compound & symmetry & method & E$_{surf}$ [J m⁻²] \\
\hline
La$_3$O$_6$Sc(111) surface & #206 & DFT (r2SCAN) & 0.7 \\